Computed values

- rhombohedral Rb₃(CO₃)F (R-3c): r2SCAN Froehlich coupling parameter of the electron polaron 4.59, binding energy of the electron polaron 157 meV, polaron mass for electrons 1.7 m0, Fröhlich α (holes) 15.9, average longitudinal optical (LO) phonon energy 32 meV
- pyrite-type platinum dibismuthide: r2SCAN highest phonon energy ħω_max 18 meV